DFT results

With r²SCAN, we obtain for NbTeS4 (space group P21/c) a volume of 27 Å³ per atom.